First-principles data

ωB97M-V//r2SCAN+rVV10 run on AlN(10-10) surface terminated by one NH2 per top-layer Al and one H per top-layer N, reaction N-H* + WF6 → N-WF5* + HF (first ligand exchange), 0.93 nm² supercell (remark: r2SCAN+rVV10 missed its lab check on barriers; other bonds change too) finished: energy barrier measured from the adsorbed state = 0.98 eV, E_TS relative to separated reactants = -0.39 eV, barrier for the back reaction of the adsorbed products = 1.20 eV, overall energy barrier including desorption (largest rise from any state to a later one) = 0.98 eV
RPBE//r2SCAN+rVV10 run on otherwise H-saturated Si(001)(2×1) containing SB steps without rebonding, reaction BH3(g) → BH2* + H* (dissociative adsorption) at two neighbouring atoms of a step's edge (bare Si and bare Si), 4.73 nm² supercell (remark: not checked against measurements) finished: pre-reaction adsorption energy, negative when bound = -0.71 eV, reaction energy ΔE, separated reactants → product = -1.52 eV
r2SCAN ΔSCF run on monoclinic hafnium oxide, Zr–O complex (Zr_Hf–O_i), charge 0, on the O site with 3 Hf at 2.04 to 2.14 Å, atom: Zr with 8 O at 2.08 to 2.31 Å, part of the defect (remark: such values missed their lab check, which had only other elements; less sure, as charge may have moved towards the hole) finished: Zr 3d core-level shift with respect to Zr_Hf in the 0 charge state = 0.25 eV, final-state contribution to the Zr 3d core-level shift relative to Zr on the Hf site in charge state 0 = -0.04 eV
rev-vdW-DF2 run on MoF5 on Si-terminated tetragonal MoSi2(112) (remark: this method missed its lab check) finished: adsorption energy (negative values indicate binding) = -2.75 eV, formation energy w.r.t. Mo(s) + HF(g) + H2(g) = -3.37 eV
binary-encounter-Bethe (BEB) theory on Hartree-Fock orbitals with an ωB97M-V threshold run on gaseous ZnH(NiPr2), name: (diisopropylamido)hydridozinc (remark: not checked against measurements) finished: total electron-impact ionization cross section at 8 eV = 0.113 Å², total electron-impact ionization cross section at 10 eV = 0.541 Å², total electron-impact ionization cross section at 12 eV = 1.03 Å², total electron-impact ionization cross section at 15 eV = 2.71 Å², total electron-impact ionization cross section at 20 eV = 7.15 Å², total electron-impact ionization cross section at 30 eV = 13.8 Å²
RPBE//r2SCAN+rVV10 run on fluorinated α-phase Al2O3(0001) with 10.2 F per square nanometre, ligand transfer F* + Hhfac → hfac* + HF, which hands hfac to a top Al atom (originally bonded to 2 O and 2 F), 1.37 nm² supercell (remark: r2SCAN+rVV10 missed its lab check on barriers; the starting site has a lower form) finished: energy barrier from the adsorbed state = 1.01 eV, transition state energy with respect to the separated reactants = 1.12 eV, E_TS − E_products(ads) = 0.20 eV, overall barrier including desorption (largest rise from any state to a later one) = 1.12 eV
r2SCAN+rVV10 run on wurtzite-structure AlN containing 16.7 at.% calcium and 16.7 at.% zirconium relative to total cations, (0001)-oriented film at -1% biaxial strain, single Al32Ca8Zr8N48 special quasirandom structure, monodomain (remark: this method missed its lab check) finished: effective piezoelectric coefficient d33,f of a clamped film along the film normal = 6.69 pm/V
RPBE ΔSCF on r2SCAN+rVV10 geometries run on clean RuAl(110) slab, C atom (bonded to H, 2 C and Ni; one of 2 alike) of intact adsorbed NiCp2, areal coverage of 1.00 per square nanometer (remark: not checked against measurements; partly dissociated, with a bond stretched by over 18%) finished: E_B(C 1s) + Φ(adsorbate-free surface) − E_B(C 1s of C bonded to 4 H in gas-phase CH4) = -2.32 eV
B2GP-PLYP-D3(BJ)//ωB97X-D3(BJ) run on the gas-phase dissociative ionization e⁻ + Ru(EtCp)Et(CO)2 → Ru(EtCp)(CO)2⁺ (rearranged) + C2H5 + 2 e⁻ (remark: not checked against measurements) finished: thermodynamic threshold (T = 0 K) = 8.95 eV
RPBE run on Co (P63/mmc), H trapped at a vacancy, ferromagnetic, H next to 5 Co, including the vacancy's formation, H taken from H2 gas (remark: not checked against measurements) finished: energy of solution ΔE_sol (ZPE not included) = 1.81 eV, E_sol (with ZPE) = 1.83 eV
r2SCAN+rVV10 run on polar orthorhombic (Pca21) ZrO2 with Ga on 6.25% of the cation sites and Ta on 6.25% of the cation sites, stress-free, one quasi-random Zr28Ga2Ta2O64 cell finished: ρ = 6.306 g/cm³, effective phonon frequency of the polar modes = 298 1/cm
r2SCAN + Boltzmann transport with a constant mean free path run on Ca-Ag compound Ca2Ag7 (Cmcm, No. 63), r2SCAN-optimized geometry with lattice parameters b < a < c (remark: this method missed its lab check) finished: ordinary Hall coefficient for B ∥ a and ω_cτ ≪ 1 at 295 K (R_H < 0 for electrons) = 4.68 ×10⁻¹⁰ m³/C, normal Hall coefficient at 295 K (low field along b, negative for n-type conduction) = 2.12 ×10⁻¹⁰ m³/C, low-field ordinary R_H (295 K, H ∥ c) = 4.50 ×10⁻¹⁰ m³/C, ordinary ⟨R_H⟩ (295 K, B → 0, orientation average) = 3.77 ×10⁻¹⁰ m³/C
PBE0-D3(BJ)//ωB97X-D3(BJ) run on gas-phase reaction Hf(CH3O)3Cp + SiH(NH2)3 → HfH(CH3O)2Cp + Si(NH2)3(OCH3), second reactant: a molecular model of a hydride on nitride; surface modeled: silicon nitride (remark: not checked against measurements; the saddle lies below the separated products; another of the model's groups binds in the highest saddle, which may lie too low) finished: singlet TS enthalpy relative to isolated reactants (T = 298 K) = -7.1 kJ/mol
RPBE//r2SCAN+rVV10 run on initially bare amorphous InGaZnO4, after replacing 6.0 O per nm² by 2 Cl each, reaction O(surface) + 2 HCl(g) → 2 Cl(surface) + H2O(g), 1.16 nm² cell (remark: not checked against measurements; a rebuilt layer, which a real surface needn't reach; one patch of a glass that a learned potential made) finished: integral reaction energy at this coverage, averaged from zero coverage = -1.51 eV, average ΔE of reaction over the coverage range from 3.4 per nm² to the present coverage = -1.28 eV
r2SCAN+rVV10 run on hydrogenated amorphous silicon, with 10% H (modelled as H12Si108), one CO2 molecule, at one cell's lowest site, centred 2.53 Å from the nearest atom of the undisturbed glass, closest contact O to H 2.52 Å, at rest (remark: a learned potential made the glass; for the intact gas, which may also react with the glass) finished: highest harmonic vibrational wavenumber of the guest in the rigid glass = 2400 1/cm, 2nd highest harmonic frequency of the guest (host atoms fixed) = 1350 1/cm, 3rd highest harmonic frequency of the guest (host atoms fixed) = 610 1/cm, rigid-host harmonic frequency ω of guest mode 4 (in descending order of frequency) = 600 1/cm, rigid-host harmonic frequency ω of guest mode 5 (in descending order of frequency) = 140 1/cm, rigid-host harmonic frequency ω of guest mode 6 (in descending order of frequency) = 100 1/cm
rev-vdW-DF2 run on CH3CH(CH3)NCHCHNC(CH)CH3* on Al/Ni-terminated NiAl(110) (remark: this method missed its lab check) finished: ΔE_form with CH4, NH3 and H2 gases as the energy reference = 7.42 eV